DFT results

According to r²SCAN, an O atom (bonded to 1 In, 1 Ga and 1 Zn; 3.65 Å from the defect) at an O vacancy (charge 0; the missing O was bonded to 2 In and 2 Zn; nearest metals In at 1.4 Å, Zn at 1.8 Å, In at 2.4 Å, Zn at 2.8 Å and In at 3.8 Å) in amorphous InGaZnO4 (remark: not checked against measurements; a learned potential made the glass; with the core hole its sign may differ) has an initial-state O 1s binding-energy shift (relative to its element's mean in the defect-free film) of -0.26 eV and an initial-state O 1s binding-energy shift (relative to the same atom without the defect) of -0.03 eV.